r2SCAN with HSE06 band edges gives substitutional N on the Se site (N(Se)) in CaMgSe2 (R-3m, rhombohedral) (under the most favorable growth conditions for the defect) a formation energy (charge +2, Fermi level at VBM) of 2.20 eV and a formation energy (charge -1, Fermi level at VBM) of 3.39 eV.
r2SCAN+rVV10 with HSE06 band edges gives substitutional O on the As site (O(As)) in Cd2SnSiAs4 (I-4, tetragonal) (under the most favorable growth conditions for the defect) (remark: further charges may be stable) a formation energy (charge +1, Fermi level at VBM) of 1.99 eV, a formation energy (charge 0, Fermi level at VBM) of 2.55 eV, a formation energy (charge -1, Fermi level at VBM) of 2.91 eV and a formation energy (charge -2, Fermi level at VBM) of 4.66 eV.
r2SCAN+rVV10 with HSE06 band edges predicts that substitutional S on the Cl site (S(Cl)) in CdCON2H4Cl2 (P-1, triclinic) (2i, frac. coords. 0.19 0.69 0.99, atomic μ fixed by the host's decomposition phases) has a formation energy (charge +1, Fermi level at VBM) of 1.28 eV, a formation energy (charge 0, Fermi level at VBM) of 1.81 eV and a formation energy (charge -1, Fermi level at VBM) of 3.46 eV.
r2SCAN+rVV10 with HSE06 band edges predicts that a H interstitial (H(i)) in Ag2BeSnSe4 (I-42m, tetragonal) (under the most favorable growth conditions for the defect) (remark: further charges may be stable) has a formation energy (charge +1, Fermi level at VBM) of 0.92 eV and a formation energy (charge -1, Fermi level at VBM) of 2.45 eV.